First-principles data

formula, symmetry, method, calculated excess of the smallest direct bandgap over the fundamental bandgap at the DD-RSH-CAM level [eV]
Si(SeO4)2, C2/c, DD-RSH-CAM with spin-orbit coupling, 0.00
rocksalt SrO, -, DD-RSH-CAM with spin-orbit coupling, 0.07